DFT results

At the r²SCAN level, MgCu₅In₇ [Imm2] shows an ε2^inter(0.5 eV) of 169, an ε2^inter(0.75 eV) of 124, an ε2^inter(1 eV) of 78, an ε2^inter(1.25 eV) of 57, an ε2^inter(1.5 eV) of 42 and an ε2^inter(2 eV) of 22.
At the r²SCAN level, TaNbB [Cmcm] shows a Fermi-level density of states of 0.50 per eV per atom.